At the r2SCAN on HSE06 geometries level, a nearest-neighbor Cd_Ga–Mn_Ga pair in hexagonal GaN (charge -1, spin 2, about Cs symmetry, nucleus: Mn with 4 N at 1.87 to 2.01 Å, part of the defect and with the most spin) (remark: not checked against measurements) shows an e²Qq/h (⁵⁵Mn) of -26.6 MHz.